Calculated properties

hydroxylated m-ZrO2(-111) at a bridging OH coverage of 4.5 nm⁻², F atom (bonded to Xe, and to Zr of the surface) of intact adsorbed XeF2, at a coverage of 0.75/nm² | r2SCAN+rVV10 (remark: at best metastable, as a reacted form is lower) | bonded F–Xe distance 2.07 Å | adsorbate–surface F–Zr bond length 2.36 Å | height z (z = 0 at the top heavy atom of the adsorbate-free surface) 0.8 Å